Simulation summary

NaTa2Si2O8(PO4) (Cc) / r2SCAN / energy above hull 2 meV/atom / cohesive energy 6.46 eV/atom / density 4.46 g/cm³ / formation energy with spin-orbit coupling -2.910 eV/atom
trigonal RuCsIO6 (P312) / r2SCAN / magnetisation 0.15 T
monoclinic Ga2InAu6 (C2/c) / r2SCAN / states at the Fermi level 0.26 per eV per atom
hexagonal YbNa3Si2O7 (P6_3/m) / r2SCAN / electron density of states mass 17 m_e / effective density of conduction states at 300 K 1.7e+21 per cm³ / distance to the next conduction band of its spin 0.00 eV / hole density of states mass 26 m_e / effective density of valence states at 300 K 3.3e+21 per cm³ / distance to the next valence band of its spin 0.00 eV
Li3Y3SnS8 (R-3m) / r2SCAN / calculated band gap 1.13 eV
SrZn4Si3 (P4/mmm) / r2SCAN / mean Bader basin volume (Sr) 17.9 Å³ / mean Bader basin volume (Zn) 15.7 Å³ / mean Bader basin volume (Si) 21.3 Å³
Rb2AuGaH6 (Cm) / r2SCAN / energy above hull 32 meV/atom / cohesive energy 2.43 eV/atom / density 4.05 g/cm³ / formation energy with spin-orbit coupling -0.248 eV/atom
KMgH3 (Pm-3m) / r2SCAN / shear modulus 34.9 GPa / Young's modulus 80.0 GPa / Poisson ratio 0.14 / density 1.73 g/cm³ / hydrostatic bulk modulus 37.5 GPa / universal anisotropy index 0.27
triclinic NbV5P6O24 (P1) / r2SCAN+U / nearest neighbours (P–O) 1.49 Å / nearest neighbours (Nb–O) 1.91 Å / nearest neighbours (V–O) 1.92 Å
tetragonal CdRu4Sc5 (P4/mmm) / r2SCAN / permittivity at 633 nm (ε1) 4.7 / permittivity at 633 nm (ε2) 12
monoclinic In2RaF8 (C2/m) / r2SCAN / calculated band gap 4.49 eV
Sr2CaCu3O6 (P4/mmm) / r2SCAN+U / quadrupole coupling size (Ca) 2.04 MHz / highest NQR line (Ca) 0.437 MHz
La3As2Te (P-3m1) / r2SCAN+rVV10 / nearest neighbours (La–As) 3.02 Å / nearest neighbours (La–Te) 3.29 Å
La2NiAs2 (P63/mmc) / r2SCAN / colour CIELAB (L*) 70 / colour CIELAB (a*) 3 / colour CIELAB (b*) 10 / colour CIELAB (C*) 10
orthorhombic Al4AuLa (Cmcm) / r2SCAN / colour CIELAB (L*) 82 / colour CIELAB (a*) 0.00 / colour CIELAB (b*) 0.00 / colour CIELAB (C*) 1
monoclinic RhAc2LiO6 (C2/m) / r2SCAN / plasma frequency 1.18 eV / rms Fermi velocity 1.48 ×10⁵ m/s / resistivity times mean free path 57.7 ×10⁻¹⁶ Ω m² / lowest plasma frequency 0.94 eV / highest plasma frequency 1.36 eV / resistivity times mean free path along best axis 45.2 ×10⁻¹⁶ Ω m²